{"compound": "monoclinic HfO₂", "system": "complex formed by a S-on-O substitution and a Sn-on-Hf substitution, charge state +2, at the O site coordinated by 3 Hf at 2.04–2.14 Å", "method": "DFT-r2SCAN", "Bader charge of O (one atom 2.1 Å from the defect's centre) [e]": -1.34, "Bader charge of O (one atom 2.2 Å from the defect's centre) [e]": -1.29, "Bader charge of O (one atom 2.3 Å from the defect's centre) [e]": -1.33, "Bader charge of Hf (mean over 2 atoms 2.5 Å from the defect's centre) [e]": 2.56, "Bader charge of O (one atom 2.7 Å from the defect's centre) [e]": -1.29, "Bader charge of O (one atom 2.8 Å from the defect's centre) [e]": -1.27}
{"compound": "hydroxylated (1-102) surface of α-Al₂O₃ with OH coverages of 4.1 nm⁻² (terminal) and 4.1 nm⁻² (bridging)", "system": "surface O atom (bonded to H and 3 Al; donating an H bond to O; 1.4 Å below the adsorbate-free surface's top heavy atom) beside reacted acetylacetone (enol) (split into C5H7O2 (on Al) and H (on O)), coverage 0.82 × 10¹⁴ cm⁻²", "method": "r2SCAN on r2SCAN+rVV10 geometries", "remark": "other products may be lower", "Bader charge of O (ground state) [e]": -1.55, "Bader charge of O (with the core hole, counting its charge) [e]": -0.92}
{"compound": "baddeleyite (O₂Zr)", "system": "complex formed by a La-on-Zr substitution and a Si-on-Zr substitution, in the q = -1 charge state", "method": "DFT-r2SCAN", "Bader charge of O (mean over 2 atoms 1.4 Å from the defect's centre) [e]": -1.49, "Bader charge of O (one atom 2.4 Å from the defect's centre) [e]": -1.50, "Bader charge of O (one atom 2.7 Å from the defect's centre) [e]": -1.35, "Bader charge of O (one atom 2.8 Å from the defect's centre) [e]": -1.30, "Bader charge of O (one atom 3.0 Å from the defect's centre) [e]": -1.52, "Bader charge of O (mean over 2 atoms 3.1 Å from the defect's centre) [e]": -1.33}
{"compound": "α-cristobalite SiO₂(101) slab with single (Q3) silanols at a coverage of 4.9 nm⁻²", "system": "O atom (in C3H9O4Si; bonded to O and Si) of the adsorbed product of the step O-SiMe2(OMe)* + O3 → O-SiMe(OMe)(OOOMe)* (earlier: SiMe2(OMe)2 binds at O-H and loses OMe as MeOH), coverage 0.61 × 10¹⁴ cm⁻²", "method": "r2SCAN on r2SCAN+rVV10 geometries", "remark": "the product may have lower forms; less sure, as electrons probably drifted into a level that the hole pulls down", "Bader charge of O (with the core hole, counting its charge) [e]": -0.46, "adsorbate's gain of Bader electrons with the core hole (which overstates the charge transfer)": 0.09}
{"compound": "hydroxylated hexagonal La₂O₃(0001) with a surface OH concentration of 10.0 × 10¹⁴ cm⁻²", "system": "O atom (bonded to C; accepting 3 H bonds from O) of intact adsorbed hexafluoroacetylacetone (enol), coverage 0.83 × 10¹⁴ cm⁻²", "method": "r2SCAN on r2SCAN+rVV10 geometries", "remark": "one of several forms of this termination; the surface is metastable, as it has a lower form; a bond of the surface opens; a little less sure, as it converged slowly", "Bader charge of O (with the core hole, counting its charge) [e]": -0.72, "adsorbate's gain of Bader electrons with the core hole (which overstates the charge transfer)": 0.17}